DFT results

Q: What does r2SCAN-D4//PBE0-D3(BJ) give for the gas-phase reaction In(tBu)3 → In(tBu)2 + tBu (remark: not checked against measurements)?
A: The bond strength as the dissociation enthalpy at T = 298 K is 165.5 kJ mol⁻¹.

Q: What does r2SCAN-D4//PBE0-D3(BJ) give for the gas-phase reaction WCl5(NHtBu) → WCl5 + NHtBu (remark: not checked against measurements; spin-orbit coupling is treated only roughly)?
A: The bond strength as the dissociation enthalpy at T = 298 K is 212.6 kJ mol⁻¹.

Q: What does ωB97M(2)//PBE0-D3(BJ) give for the gas-phase reaction InCl(NH2)2 → In(NH2)2 + Cl (remark: not checked against measurements)?
A: The bond strength as the dissociation enthalpy at T = 298 K is 396.3 kJ mol⁻¹.

Q: What does CCSD(T)//PBE0-D3(BJ) give for the gas-phase reaction TiCp2I2 → TiCp2I + I?
A: The bond strength as the dissociation enthalpy at T = 298 K is 197.4 kJ mol⁻¹.